First-principles data

non-crystalline SiO$_{2}$ carrying 4.1 Si-CH$_{3}$ moieties per nm², etch step (*O)2Si(CH3)2 + HF(g) + NH3(g) → (*O)2SiF(CH3) + CH4(g) + NH3(g) (HF replacing CH3, with NH3 as the proton's relay), at the Si that starts bonded to O at 1.64, O at 1.65, C at 1.84 and C at 1.85 Å, whose 1.84 Å bond breaks, 1.45 nm² cell / RPBE//r²SCAN+rVV10 (remark: r2SCAN+rVV10 missed its lab check on barriers; a higher saddle may lie on the way; may include the release of crowding strain; one patch of a glass that a learned potential made; one site of one small amorphous model) / activation barrier (from the adsorbed state): 1.70 eV / transition-state energy (relative to the separated reactants): 1.14 eV / reverse barrier (from the adsorbed products): 3.38 eV
otherwise hydrogen-terminated Si(001) 2x1 surface with non-rebonded SB-type steps, reaction SiH3Cl(g) → SiH2Cl* + H* (dissociative adsorption) at two neighbouring atoms of a step's edge (bare Si and bare Si), 4.73 nm² cell / rev-vdW-DF2//r²SCAN+rVV10 (remark: r2SCAN+rVV10 missed its lab check on barriers; a spin crossing wasn't calculated; its electronic state is in doubt) / activation barrier (from the adsorbed state): -0.01 eV / transition-state energy (relative to the separated reactants): -0.30 eV / reverse barrier: 2.08 eV / overall barrier (largest rise from any state to a later one): 0.00 eV
clean Si(001)-2×1 with one Ge atom just underneath the site, reaction GeH4(g) → GeH3* + H* (dissociative adsorption) at the two atoms of one dimer (bare Si and bare Si), 2.36 nm² cell / RPBE//r²SCAN+rVV10 (remark: r2SCAN+rVV10 missed its lab check on barriers) / activation barrier (from the adsorbed state): 0.34 eV / transition-state energy (relative to the separated reactants): 0.29 eV / reverse barrier: 2.10 eV